DFT results

According to r²SCAN, Fe₅Ir₄ in I4/mmm has a magnetization M of 0.00 Bohr magnetons per atom. At the r²SCAN level, a (112̄0) slab of Er₃CuAl₃Sn₂ in P6̄2m shows a surface energy σ of 1.10 J m-2. At the r²SCAN level, a (101̄1) slab of KCu₄S₄ in P3̄m1 shows a WF of 3.08 eV. At the r²SCAN level, Neᵢ in Mg₂Pt₆B in P4/mmm shows a Ne binding energy (one added atom) of -2.89 eV, a change in cell volume induced by one extra neon atom of 13.5 Å^3 and a change in total magnetic moment of the cell on adding one Ne atom of 0.00 μ_B. According to the study of a defect (r2SCAN, against HSE06's band edges), Mnᵢ in In₃GaO₆ in Ia3̄ has a mid-gap defect formation energy in the most favourable chemical-potential limit of -0.35 eV and an interstitial formation energy at mid-gap (elemental reference) of -1.34 eV. At the r²SCAN level, LaPdGe₂ in Cmcm shows a bulk elastic modulus of 97 GPa. At the r2SCAN+rVV10 level, Ag₂CdSiS₄ in Pmn2₁ shows a ΔH_f of -0.56 eV atom⁻¹. At the r2SCAN+rVV10 level, a (012) slab of Sc₄AsS₂ in Cmcm shows a surface energy σ of 1.25 J m-2.